Simulation summary

At the DFT-r2SCAN level, Na8Bi3Nb4SbO24 (R3) shows a bulk modulus of 76 GPa.

According to DFT-r2SCAN, ruthenium palladium zinc telluride (RuPdZnTe) (#115) has a magnetic moment of 0.0 μB per atom.

At the r2SCAN+D4 level, Cu2TiTe4 (P-3m1) shows a shear modulus of 14 GPa and a Young's modulus of 35 GPa.

According to DFT-r2SCAN, Ag6Re2O8TeSe (#4) has a depth of the self-trapped electron's level of 0.88 eV and an electron self-trapping energy of 0.14 eV.